Calculated properties

When F substituting for S in HfTaSSe3 (P3m1) (1 in 4) is calculated with r²SCAN+D3(BJ) (remark: doubtful: the average over energy may be far from the value at the Fermi level itself, and can even change the other way), the DOS within ~0.4 eV of E$_{F}$ is 0.313 states/eV per atom.
When a Ga substitutional on Ge (GaGe) (next to 2 Ge, 4 Hf and 3 Zr) in hafnium zirconium germanide (HfZrGe$_{2}$) (Pmc2$_{1}$) (1 out of 16) is calculated with DFT-PBEsol, the substitution energy E$_{sub}$ is 0.12 eV.